mullite-type Bi₂Al₄O₉ (010)/cubic SrTiO₃ (110) interface | r2SCAN+rVV10 with HSE06 band edges | valence band step from the substrate to the film: -0.28 eV | conduction band step from the substrate to the film: 0.24 eV
CoSi on Cd2SeTe(110) | r2SCAN with HSE06 band edges (remark: this method failed a lab check: a barrier's change between two contacts on one III–V crystal; this method failed a lab check: a barrier's change between two nitrides or other such compounds on Si or Ge) | n-type Schottky barrier: -0.30 eV | p-type Schottky barrier: 1.39 eV
cubic BP (110)/cubic SrN₂O₆ (110) interface | r2SCAN+rVV10 with HSE06 band edges | valence band step from the substrate to the film: 4.23 eV | conduction band step from the substrate to the film: 0.40 eV
bilayer LuOBr | r2SCAN+rVV10 | separation work: 0.277 J/m^2 | k_s: 20.2 GPa/nm | interlayer gap between outermost atomic planes: 2.840 Å
junction between Al₀.₂₅Ga₀.₇₅As₀.₅₆₂₅Sb₀.₄₃₇₅ and In₀.₂₅Ga₀.₇₅As₀.₇₅Sb₀.₂₅, strained to InP (001) | HSE06 + spin-orbit coupling | conduction band step from the first layer to the second layer: -0.450 eV | valence band step from the second layer to the first layer: -0.031 eV | theoretical E_g(first layer): 1.015 eV | theoretical E_g(second layer): 0.534 eV
TaPt₃ on a Si (110) substrate | r2SCAN | energy per unit interface area: 0.26 J/m^2
rhombohedral KLaTe₂ (0001)/rhombohedral InSe (0001) interface | r2SCAN+rVV10 with HSE06 band edges | valence band step from the substrate to the film: 1.55 eV | conduction band step from the substrate to the film: 2.39 eV
amorphous Ti0.9Ta0.1O2.05 on InAlAs2 | dielectric-dependent PBE0 (remark: a learned potential made the glass; this method failed its lab check) | theoretical insulator band gap: 4.654 eV